Calculated properties

yttrium gold ruthenium oxide YAuRu$_{2}$O$_{6}$ (Cm)
functional: DFT-r2SCAN
DOS at the Fermi level: 0.16 per eV per atom

tin molybdenum oxide SnMo$_{2}$O$_{7}$ (C2/c)
functional: r2SCAN+rVV10
DOS at the Fermi level: 0.308 per eV per atom

iron osmium oxide Fe$_{2}$OsO$_{6}$ (P4$_{2}$/mnm)
functional: r2SCAN+U
DOS at the Fermi level: 0.134 per eV per atom

zinc iron aluminum telluride ZnFeAl$_{2}$Te$_{6}$ (P2)
functional: r2SCAN+rVV10
DOS at the Fermi level: 0.17 per eV per atom

CoSn2Si2 (P1)
functional: DFT-r2SCAN
DOS at the Fermi level: 0.21 per eV per atom

NaGaCr2O4 (P-3m1)
functional: r2SCAN+U
DOS at the Fermi level: 0.02 per eV per atom